DFT results

DFT-r2SCAN gives Sc4GaGeC2 (11-20) (space group P-6m2) (d_slab = 6.5 Å) a surface formation energy of 1.4 J m⁻². r²SCAN+rVV10 predicts that LaYNi2Ge4 (110) (space group Amm2) (d_slab = 7.4 Å) (remark: doubtful: it includes the strain energy of another functional's geometry) has a surface formation energy of 1.5 J m⁻². HISS gives CdGeTeO6 (11-20) (space group P312) (d_slab = 5.1 Å) (remark: doubtful: it includes the strain energy of another functional's geometry) a surface formation energy of 1.3 J m⁻². DFT-PBEsol predicts that C54 titanium digermanide (001) (d_slab = 10.9 Å) has a surface formation energy of 1.8 J m⁻². DFT-r2SCAN predicts that CdHg2STe2 (100) (space group Imm2) (d_slab = 8.9 Å) has a surface formation energy of 0.2 J m⁻². DFT-HSE06 gives the (110) surface of KCuH2 (space group C2/m) (16.6 Å film) (remark: doubtful: it includes the strain energy of another functional's geometry) a surface formation energy of 0.3 J m⁻². PET-OMAD-S (machine-learned potential) predicts that MgPd8 (100) (space group I4/mmm) (d_slab = 12.4 Å) has a surface formation energy of 1.9 J m⁻². DFT-r2SCAN predicts that Ca3Al2Ge4 (010) (space group C2/m) (d_slab = 4.1 Å) has a surface formation energy of 1.0 J m⁻². DFT-PBEsol gives Pt4NiGa (100) (space group Cmmm) (d_slab = 7.8 Å) a surface formation energy of 2.1 J m⁻². DFT-PBEsol predicts that the (10-10) surface of Ta4W2Mo3 (space group P-3m1) (3.9 Å film) has a surface formation energy of 3.4 J m⁻². DFT-PBEsol gives Zr2Ti3Ni2 (010) (space group C2/m) (d_slab = 9.7 Å) a surface formation energy of 2.1 J m⁻². SCAN+rVV10 predicts that the (11-20) surface of InGaAl3Sb5 (space group R3m) (8.8 Å film) (remark: doubtful: it includes the strain energy of another functional's geometry) has a surface formation energy of 0.7 J m⁻². MACE-MPA-0 (machine-learned potential) predicts that Sc4InGeC2 (11-20) (space group P-6m2) (d_slab = 6.6 Å) has a surface formation energy of 1.2 J m⁻². DFT-PBEsol gives platinum disulfide (001) (space group Fd-3m) (d_slab = 5.0 Å) a surface formation energy of 0.8 J m⁻². MACE-MPA-0 (machine-learned potential) predicts that Ti3Pd2 (110) (space group P4/mmm) (d_slab = 8.0 Å) has a surface formation energy of 1.7 J m⁻². DFT-r2SCAN gives SrCuS2 (001) (space group Cmcm) (d_slab = 6.8 Å) a surface formation energy of 0.7 J m⁻². DFT-PBEsol predicts that CuCdGaS3 (010) (space group Cm) (d_slab = 7.7 Å) has a surface formation energy of 0.4 J m⁻². r²SCAN+SOC predicts that Au3AgSn2 (100) (space group Cmcm) (d_slab = 12.0 Å) (remark: doubtful: it includes the strain energy of another functional's geometry) has a surface formation energy of 0.6 J m⁻². DFT-r2SCAN gives Hf2C (11-20) (space group R-3m) (d_slab = 8.1 Å) a surface formation energy of 2.9 J m⁻². DFT (LDA) predicts that indium bismuthide (100) (space group P4/nmm) (d_slab = 9.8 Å) (remark: doubtful: it includes the strain energy of another functional's geometry) has a surface formation energy of 0.6 J m⁻². DFT-HSE06 predicts that BaSrBiF2 (100) (space group I4mm) (d_slab = 6.2 Å) (remark: doubtful: it includes the strain energy of another functional's geometry) has a surface formation energy of 0.5 J m⁻². DFT-PBEsol predicts that L12 Ni3Ge (111) (d_slab = 4.1 Å) has a surface formation energy of 1.9 J m⁻². DFT-PBEsol gives MgZn2SSe2 (100) (space group I-4m2) (d_slab = 6.0 Å) a surface formation energy of 0.5 J m⁻². PET-OMat-S (machine-learned potential) gives Ni2AuZn (100) (space group Pmmn) (d_slab = 4.2 Å) a surface formation energy of 1.3 J m⁻².